## (110) Li$_{3}$IrPd$_{4}$Cd$_{4}$In$_{4}$ surface in Fm-3m
the study of adsorption in HSE06 (starting from r2SCAN+rVV10's structures) results
HSE06 adsorption energy of C: 2.96 eV

## (0001) RuIr$_{3}$Zn$_{12}$ surface in P-6m2
the study of adsorption in HSE06 (starting from r2SCAN's structures) results
HSE06 adsorption energy of C: 3.82 eV

## (0001) Li$_{8}$HfO$_{6}$ surface in R-3
the study of adsorption in HSE06 (starting from r2SCAN's structures) results
HSE06 adsorption energy of C: 5.59 eV

## RuIr2Sn7 in I4/mmm, (211) surface
the study of adsorption in HSE06 (starting from r2SCAN's structures) results
HSE06 adsorption energy of C: 3.65 eV
HSE06 adsorption energy of CH$_{3}$: 0.62 eV
HSE06 adsorption energy of C relative to that of CH$_{3}$: 3.03 eV

## (001) Mg$_{4}$Zr$_{4}$Ta$_{2}$Mo$_{6}$In$_{2}$C$_{9}$ surface in C2/m
the study of adsorption in HSE06 (starting from r2SCAN's structures) results
HSE06 adsorption energy of C: 4.45 eV
HSE06 adsorption energy of O: -0.49 eV
ΔΔE_ads(C − O) from HSE06 hybrid DFT: 4.94 eV

## (112) Hf$_{2}$Ir$_{2}$SnTe surface in P-4m2
the study of adsorption in HSE06 (starting from r2SCAN+rVV10's structures) results
HSE06 adsorption energy of C: 3.33 eV